DFT results

According to optB88-vdW//rev-vdW-DF2, SiCl adlayer on Si-terminated NbSi2(10-12) (periodic surface cell of 1.53 square nanometres) (remark: not checked against measurements; the surface itself rearranges) has a mean formation energy per adsorbate (5.2 per nm², against SiH4(g), HCl(g) and H2(g)) of -1.49 eV, a mean formation energy per adsorbate (6.5 per nm², against SiH4(g), HCl(g) and H2(g)) of -1.37 eV and a mean formation energy per adsorbate (10.4 per nm², against SiH4(g), HCl(g) and H2(g)) of -0.99 eV.

According to r2SCAN+rVV10//rev-vdW-DF2, EtCp/NiAl(110) (Al/Ni-terminated) (periodic surface cell of 1.64 square nanometres) (remark: not checked against measurements; lies above a mixture of thinner and denser layers in rev-vdW-DF2) has a mean formation energy per adsorbate (3.0 per nm², against CH4(g) and H2(g)) of 7.53 eV.

At the RPBE//rev-vdW-DF2 level, an adlayer of atomic F on Si-terminated NiSi2(111) (1.15 nm² cell) (remark: not checked against measurements) shows a mean formation energy per adsorbate (0.9 per nm², against F2(g)) of -4.03 eV, a mean formation energy per adsorbate (2.6 per nm², against F2(g)) of -4.03 eV, a mean formation energy per adsorbate (5.2 per nm², against F2(g)) of -3.89 eV and a mean formation energy per adsorbate (7.8 per nm², against F2(g)) of -3.80 eV.

According to RPBE//rev-vdW-DF2, an adlayer of IrCp on Ir(211) (periodic surface cell of 1.82 square nanometres) (remark: not checked against measurements; lies above a mixture of thinner and denser layers in rev-vdW-DF2) has a mean formation energy per adsorbate (3.8 per nm², against Ir(s), CH4(g) and H2(g)) of 6.71 eV.

At the RPBE//rev-vdW-DF2 level, an adlayer of dmap on Ni/Si-terminated NiSi(111) (1.54 nm² cell, dmap: 1-dimethylamino-2-propoxide) (remark: not checked against measurements; a forced packing, past saturation) shows a mean formation energy per adsorbate (4.5 per nm², against CH4(g), H2O(g), NH3(g) and H2(g)) of 6.53 eV.

According to r2SCAN+rVV10//rev-vdW-DF2, an adlayer of CHC on Ru(0001) (1.02 nm² cell) has a mean formation energy per adsorbate (1.0 per nm², against CH4(g) and H2(g)) of 1.99 eV, a mean formation energy per adsorbate (2.9 per nm², against CH4(g) and H2(g)) of 2.07 eV, a mean formation energy per adsorbate (3.9 per nm², against CH4(g) and H2(g)) of 2.14 eV, a mean formation energy per adsorbate (4.9 per nm², against CH4(g) and H2(g)) of 2.32 eV, a mean formation energy per adsorbate (5.9 per nm², against CH4(g) and H2(g)) of 2.43 eV and a mean formation energy per adsorbate (6.9 per nm², against CH4(g) and H2(g)) of 2.60 eV.

At the optB88-vdW//rev-vdW-DF2 level, (CH3)3CN adlayer on Si-terminated Mo5Si3(110) (periodic surface cell of 1.01 square nanometres) (remark: not checked against measurements; the surface itself rearranges; a forced packing, past saturation) shows a mean formation energy per adsorbate (5.0 per nm², against CH4(g), NH3(g) and H2(g)) of 2.91 eV.

According to rev-vdW-DF2, CHC adlayer on Al-terminated Al3Ta(110) (periodic surface cell of 1.4 square nanometres) (remark: not checked against measurements; the surface itself rearranges) has a mean formation energy per adsorbate (2.9 per nm², against CH4(g) and H2(g)) of 3.12 eV, a mean formation energy per adsorbate (4.3 per nm², against CH4(g) and H2(g)) of 3.09 eV and a mean formation energy per adsorbate (7.2 per nm², against CH4(g) and H2(g)) of 3.23 eV.

According to r2SCAN+rVV10//rev-vdW-DF2, O adatom layer on RhAl(110) terminated by both Al and Rh atoms (periodic surface cell of 1.01 square nanometres) (remark: not checked against measurements; the surface itself rearranges; at best metastable in rev-vdW-DF2; may be far too high, as forms that rebuild the surface were set aside) has a mean formation energy per adsorbate (15.8 per nm², against O2(g)) of -2.66 eV.

According to r2SCAN+rVV10//rev-vdW-DF2, Ni(111) with an adlayer of F atoms (periodic surface cell of 0.85 square nanometres) (remark: not checked against measurements) has a mean formation energy per adsorbate (1.2 per nm², against F2(g)) of -3.49 eV.

According to optB88-vdW//rev-vdW-DF2, an adlayer of CH on Mo/N-terminated β-Mo2N(001) (1.08 nm² cell) (remark: not checked against measurements; the surface itself rearranges) has a mean formation energy per adsorbate (6.5 per nm², against CH4(g) and H2(g)) of 0.87 eV, a mean formation energy per adsorbate (7.4 per nm², against CH4(g) and H2(g)) of 1.06 eV, a mean formation energy per adsorbate (11.1 per nm², against CH4(g) and H2(g)) of 1.52 eV and a mean formation energy per adsorbate (13.0 per nm², against CH4(g) and H2(g)) of 1.70 eV.

According to rev-vdW-DF2, an adlayer of TiCp on Si-terminated C49-TiSi2(021) (axes a < c < b) (periodic surface cell of 1.36 square nanometres) (remark: not checked against measurements; lies above a mixture of thinner and denser layers in rev-vdW-DF2) has a mean formation energy per adsorbate (3.7 per nm², against Ti(s), CH4(g) and H2(g)) of 3.77 eV.